Calculated properties

crystal	functional	remark	result
melt-quenched amorphous HfO$_2$–SrO–La$_2$O$_3$–BaO (53.3 mol% HfO$_2$, 24.4 mol% SrO, 11.1 mol% La$_2$O$_3$, 11.1 mol% BaO)	r²SCAN+rVV10	a learned potential made the glass	density 7.089 g/cm³; Young's modulus 88.3 GPa; mean coordination of the cations 6.28; mean bond length 2.353 Å; formation energy -3.59 eV/atom
a-Co$_{77}$Fe$_{10}$B$_{13}$ (at.%)	r²SCAN	a learned potential made the glass	density 8.431 g/cm³; mean coordination 12.5; mean bond length 2.454 Å; formation energy 0.0484 eV/atom
amorphous La74Sc26 oxide	r²SCAN+rVV10	a learned potential made the glass	density 5.805 g/cm³; Young's modulus 89.2 GPa; mean coordination of the cations 6.22; mean bond length 2.376 Å; formation energy -3.69 eV/atom
amorphous La44Hf30Pb20Si6 oxide	r²SCAN+rVV10	a learned potential made the glass	density 7.361 g/cm³; Young's modulus 72.4 GPa; mean coordination of the cations 5.81; mean bond length 2.315 Å; formation energy -3.29 eV/atom
melt-quenched amorphous As$_{13}$Sb$_{56}$Te$_{31}$ (at.%)	r²SCAN+rVV10	a learned potential made the glass	density 5.997 g/cm³; Young's modulus 26.3 GPa; mean coordination 2.89; mean bond length 2.853 Å; formation energy 0.0743 eV/atom
melt-quenched amorphous ZnO–B$_2$O$_3$–GeO$_2$–SiO$_2$ (45.5 mol% ZnO, 13.6 mol% B$_2$O$_3$, 20.5 mol% GeO$_2$, 20.5 mol% SiO$_2$)	r²SCAN+rVV10	a learned potential made the glass	density 3.840 g/cm³; Young's modulus 74.3 GPa; mean coordination of the cations 3.97; mean bond length 1.768 Å; formation energy -2.14 eV/atom
amorphous Zn54Ge30Sn16 oxide	r²SCAN+rVV10	a learned potential made the glass	density 5.412 g/cm³; Young's modulus 94.8 GPa; mean coordination of the cations 4.61; mean bond length 1.949 Å; formation energy -1.68 eV/atom
melt-quenched amorphous ZnO–WO$_3$–GeO$_2$–Ga$_2$O$_3$ (70.8 mol% ZnO, 20.5 mol% WO$_3$, 6.2 mol% GeO$_2$, 2.6 mol% Ga$_2$O$_3$)	r²SCAN+rVV10	a learned potential made the glass	density 5.815 g/cm³; Young's modulus 66.9 GPa; mean coordination of the cations 4.47; mean bond length 1.936 Å; formation energy -1.82 eV/atom
melt-quenched amorphous ZrO$_2$–TeO$_2$ (80 mol% ZrO$_2$, 20 mol% TeO$_2$)	r²SCAN+rVV10	a learned potential made the glass	density 5.512 g/cm³; Young's modulus 105 GPa; mean coordination of the cations 6.12; mean bond length 2.114 Å; formation energy -3.14 eV/atom
amorphous Ge32As14Sb14S40	a learned potential	-	density 4.046 g/cm³; number density 38.31 atoms/nm³; mean coordination 2.938
amorphous Ge27As23Sb18Te32	r²SCAN+rVV10	a learned potential made the glass	density 5.490 g/cm³; Young's modulus 29.6 GPa; mean coordination 3.03; mean bond length 2.663 Å; formation energy 0.0768 eV/atom
melt-quenched amorphous Ga$_2$O$_3$–ZnO–GeO$_2$–WO$_3$ (15.6 mol% Ga$_2$O$_3$, 31.2 mol% ZnO, 30.1 mol% GeO$_2$, 23.1 mol% WO$_3$)	r²SCAN+rVV10	a learned potential made the glass	density 5.407 g/cm³; Young's modulus 67.7 GPa; mean coordination of the cations 4.60; mean bond length 1.877 Å; formation energy -1.90 eV/atom
melt-quenched amorphous Si$_5$Te$_{33}$Se$_{62}$ (at.%)	r²SCAN+rVV10	a learned potential made the glass	density 4.732 g/cm³; Young's modulus 15.7 GPa; mean coordination 2.18; mean bond length 2.508 Å; formation energy 0.0293 eV/atom
melt-quenched amorphous Ge$_{25}$Si$_{11}$Se$_{64}$ (at.%)	r²SCAN+rVV10	a learned potential made the glass	density 3.884 g/cm³; Young's modulus 15.0 GPa; mean coordination 2.69; mean bond length 2.360 Å; formation energy -0.256 eV/atom
melt-quenched amorphous Si$_{39}$Te$_{33}$Se$_{28}$ (at.%)	r²SCAN+rVV10	a learned potential made the glass	density 3.767 g/cm³; Young's modulus 18.7 GPa; mean coordination 2.79; mean bond length 2.418 Å; formation energy -0.145 eV/atom
a-Fe$_{36}$Co$_{34}$B$_{30}$ (at.%)	r²SCAN	a learned potential made the glass	density 7.577 g/cm³; mean coordination 12.0; mean bond length 2.386 Å; formation energy -0.0350 eV/atom
melt-quenched amorphous Zr$_{0.68}$La$_{0.32}$O$_{1.45}$N$_{0.26}$	r²SCAN+rVV10	a learned potential made the glass	density 5.696 g/cm³; Young's modulus 112 GPa; mean coordination of the cations 6.30; mean bond length 2.263 Å; formation energy -3.37 eV/atom
a-Fe$_{40}$Ni$_{39}$Hf$_{11}$B$_{10}$ (at.%)	r²SCAN	a learned potential made the glass	density 9.276 g/cm³; mean coordination 12.2; mean bond length 2.552 Å; formation energy -0.0748 eV/atom
melt-quenched amorphous B$_{0.52}$Al$_{0.48}$O$_{0.91}$N$_{0.39}$	r²SCAN+rVV10	a learned potential made the glass	density 2.533 g/cm³; Young's modulus 111 GPa; mean coordination of the cations 3.66; mean bond length 1.653 Å; formation energy -2.28 eV/atom
melt-quenched amorphous Hf$_{0.5}$Sc$_{0.35}$Al$_{0.15}$O$_{0.7}$N$_{0.7}$	r²SCAN+rVV10	a learned potential made the glass	density 7.099 g/cm³; Young's modulus 155 GPa; mean coordination of the cations 5.37; mean bond length 2.100 Å; formation energy -2.65 eV/atom
amorphous W53Ir40Pt7	r²SCAN	a learned potential made the glass	density 19.85 g/cm³; mean coordination 12.1; mean bond length 2.797 Å; formation energy 0.0537 eV/atom
melt-quenched amorphous GeO$_2$–SiO$_2$ (50 mol% GeO$_2$, 50 mol% SiO$_2$)	r²SCAN+rVV10	a learned potential made the glass	density 2.931 g/cm³; Young's modulus 55.8 GPa; mean coordination of the cations 4.02; mean bond length 1.685 Å; formation energy -2.34 eV/atom
melt-quenched amorphous Si$_{0.63}$B$_{0.37}$O$_{1.17}$N$_{0.43}$	r²SCAN+rVV10	a learned potential made the glass	density 2.211 g/cm³; Young's modulus 78.8 GPa; mean coordination of the cations 3.58; mean bond length 1.581 Å; formation energy -2.24 eV/atom
melt-quenched amorphous Si$_{0.69}$B$_{0.31}$O$_{0.83}$N$_{0.68}$	r²SCAN+rVV10	a learned potential made the glass	density 2.425 g/cm³; Young's modulus 116 GPa; mean coordination of the cations 3.65; mean bond length 1.617 Å; formation energy -1.93 eV/atom
amorphous Si50La30B20 oxynitride with 11% N	r²SCAN+rVV10	a learned potential made the glass	density 3.808 g/cm³; Young's modulus 69.6 GPa; mean coordination of the cations 4.72; mean bond length 2.010 Å; formation energy -2.92 eV/atom
melt-quenched amorphous In$_2$O$_3$-Ga$_2$O$_3$ (molar ratio 58:42)	r²SCAN+rVV10	a learned potential made the glass	density 6.256 g/cm³; Young's modulus 113 GPa; mean coordination of the cations 5.17; mean bond length 2.056 Å; formation energy -1.88 eV/atom
melt-quenched amorphous As$_{19}$Te$_{13}$Se$_{37}$S$_{31}$ (at.%)	r²SCAN+rVV10	a learned potential made the glass	density 3.972 g/cm³; Young's modulus 14.7 GPa; mean coordination 2.24; mean bond length 2.380 Å; formation energy 0.0419 eV/atom
melt-quenched amorphous Si$_{0.65}$Ca$_{0.35}$O$_{0.66}$N$_{0.66}$	r²SCAN+rVV10	a learned potential made the glass	density 2.888 g/cm³; Young's modulus 114 GPa; mean coordination of the cations 4.75; mean bond length 2.044 Å; formation energy -2.16 eV/atom
melt-quenched amorphous Ta$_2$O$_5$–Bi$_2$O$_3$ (73 mol% Ta$_2$O$_5$, 27 mol% Bi$_2$O$_3$)	r²SCAN+rVV10	a learned potential made the glass	density 8.174 g/cm³; Young's modulus 87.2 GPa; mean coordination of the cations 5.81; mean bond length 2.069 Å; formation energy -2.70 eV/atom
a-Mg$_{69}$Si$_{31}$ (at.%)	r²SCAN	a learned potential made the glass	density 2.060 g/cm³; mean coordination 11.3; mean bond length 3.029 Å; formation energy 0.00491 eV/atom
melt-quenched amorphous Hf$_{0.83}$Lu$_{0.17}$O$_{0.77}$N$_{0.77}$	r²SCAN+rVV10	a learned potential made the glass	density 10.16 g/cm³; Young's modulus 164 GPa; mean coordination of the cations 5.88; mean bond length 2.162 Å; formation energy -2.71 eV/atom
melt-quenched amorphous Te$_{50}$Si$_{25}$S$_{25}$	r²SCAN+rVV10	a learned potential made the glass	density 3.904 g/cm³; Young's modulus 14.5 GPa; mean coordination 2.52; mean bond length 2.429 Å; formation energy -0.203 eV/atom